Computed values

In2Mg5Sc [Amm2], (001) slab, terminated by 2 Mg over MgIn and, on the other side, terminated by 2 Mg over In by r2SCAN → mean surface energy 0.75 J/m², mean tensile surface stress averaged over directions 1.0 N/m
B-type terbium disilicate, (001) slab, terminated by O over 2 O by r2SCAN → mean surface energy 0.90 J/m², filled surface states above valence top 0.53 eV, empty surface states below conduction bottom 0.32 eV, mean tensile surface stress averaged over directions 2.4 N/m
CoFeY2Ge2C [Cm], (100) slab, terminated by Ge over Co and, on the other side, terminated by Y over C, Y, Ge and Fe by r2SCAN → mean surface energy 1.81 J/m², mean tensile surface stress averaged over directions 0.6 N/m
IrCo2O6 [P42/mnm], (001) slab, terminated by CoO2 over IrO2 by r2SCAN+U → mean surface energy 1.75 J/m², mean tensile surface stress averaged over directions -1.6 N/m
ThIn3 [Pm-3m], (110) surface, ending in ThIn over 2 In and, on the other side, ending in 2 In over ThIn by r2SCAN → mean surface energy 1.04 J/m², mean tensile surface stress averaged over directions 0.8 N/m
strontium bismuth tantalate (SrBi2Ta2O9) [Aea2], (010) slab, terminated by SrO over 2 O and, on the other side, terminated by 2 O over Ta by r2SCAN → mean surface energy 1.27 J/m², filled surface states above valence top 1.32 eV, empty surface states below conduction bottom 0.16 eV, mean tensile surface stress averaged over directions 3.5 N/m
huntite-type yttrium gallium borate [R32], (01-12) slab, terminated by O over YBO (out of YGaB2O2) and O and, on the other side, terminated by O over GaBO (out of YGaB2O2), O and O by r2SCAN → mean surface energy 1.12 J/m², filled surface states above valence top 0.71 eV, empty surface states below conduction bottom 1.46 eV, mean tensile surface stress averaged over directions 1.1 N/m
Fe12LaB6 [R-3m], (11-20) slab, terminated by 3 Fe over 2 Fe and, on the other side, terminated by LaFe2B2 over 3 Fe by r2SCAN → mean surface energy 2.34 J/m², mean tensile surface stress averaged over directions 1.2 N/m
Ti4CN3 [R-3m], (0001) slab, terminated by a half layer of Ti over N and Ti by r2SCAN → mean surface energy 3.37 J/m², mean tensile surface stress averaged over directions -0.5 N/m
NiSc2 [Fd-3m], (100) slab, terminated by 4 Sc over Sc and, on the other side, terminated by Sc over 2 Ni by r2SCAN → mean surface energy 1.53 J/m², mean tensile surface stress averaged over directions 1.6 N/m
TaMn2B4 [Immm], (011) surface, ending in Mn over B and, on the other side, ending in Ta over Mn by r2SCAN → mean surface energy 3.36 J/m², mean tensile surface stress averaged over directions 1.0 N/m
PdNi4Ta [F-43m], (100) slab, terminated by Pd over 2 Ni and, on the other side, terminated by 2 Ni over Ta by r2SCAN → mean surface energy 2.65 J/m², mean tensile surface stress averaged over directions 2.6 N/m